Computed values

Ag2Ni5 intermetallic [I4/mmm]; hybrid DFT (HSE06) (remark: doubtful: the cell isn't fully relaxed); density of states within about 0.2 eV of the Fermi level 0.448 states/eV per atom; spin polarisation near the Fermi level -52.03 %; largest spin moment on one atom 0.949 μB
MoCr4Al intermetallic [F-43m]; HSEsol; density of states within about 0.2 eV of the Fermi level 0.390 states/eV per atom; shear modulus (Hill average) 114.8 GPa; Young's modulus (Hill average) 301.9 GPa; elastic constant C11 392.4 GPa; elastic constant C12 209.6 GPa; elastic constant C44 133.8 GPa
AuIn intermetallic [Pnma], +2.4% uniaxial strain parallel to [100]; DFT (r2SCAN); density of states within about 0.2 eV of the Fermi level 0.302 states/eV per atom; uniaxial stress, positive in tension 0.486 GPa
V3Mo3Ge2 [Pmm2], on the lattice of V3Cr3Ge2; DFT (r2SCAN); density of states within about 0.2 eV of the Fermi level 0.335 states/eV per atom
CoCuAl2 intermetallic [Cmme]; r²SCAN+rVV10; density of states within about 0.2 eV of the Fermi level 0.104 states/eV per atom
NiCu4In3 intermetallic [P3m1]; SCAN+rVV10 (remark: doubtful); density of states within about 0.2 eV of the Fermi level 0.505 states/eV per atom
C3 O1 Zr4 [R-3m]; hybrid DFT (HSE06); density of states within about 0.2 eV of the Fermi level 0.274 states/eV per atom
S4 Se2 Ta2 W1 [P-6m2]; rSCAN; density of states within about 0.2 eV of the Fermi level 0.570 states/eV per atom